Simulation summary

| Crystal | Case | Method | Bader charge of the reacting Mo atom at the transition state [e] | Bader charge of the reacting C atom at the transition state [e] | Bader charge of the reacting N atom at the transition state [e] |
|---|---|---|---|---|---|
| clean Mo(110) | reaction C4H10N* → C4H9* + HN* at a full inhibitor layer of butylamine (bound by BuNH2 → C4H10N* + ½ H2; 5.9 per nm²), A = 1.54 nm² per cell | r2SCAN+rVV10 | 0.20 | -0.10 | -1.20 |